Computed values

Task: estimate the r2SCAN result for an O atom (bonded to 1 In and 3 Zn; 2.96 Å from the defect) at interstitial H (charge -1; as a hydroxyl; nearest metals Zn at 2.4 Å, In at 2.5 Å, Zn at 2.5 Å, Zn at 2.9 Å and Ga at 3.1 Å) in amorphous InGaZnO4 of low density (4.75 g/cm³) (remark: such values missed their lab check; a learned potential made the glass; metals trap two of the electrons, and in HSE06 such forms are almost never as stable as charge +1).
Answer: ¹⁷O quadrupole coupling C_Q (eQV_zz/h) -1.50 MHz and EFG asymmetry parameter η 0.25

Task: estimate the PBEsol result for Ruddlesden-Popper Sr3Ti2O7 ((001) film at 0% biaxial strain, space group I4/mmm, the ideal Ruddlesden-Popper cell's axes a ≤ b) (remark: the same calculation in r2SCAN+rVV10 missed its lab check; r2SCAN+rVV10 missed a lab check of how strain shifts anatase's soft mode).
Answer: soft-mode frequency along the a axis 87 cm^-1, b-axis soft-mode frequency 87 cm^-1, polar soft-mode frequency ω_SM along c 190 cm^-1, soft-mode fraction of the ionic dielectric constant along a 0.30, ratio of the soft-mode dielectric strength to the ionic permittivity along b 0.30 and proportion of the ionic dielectric response along c arising from the soft phonon 0.34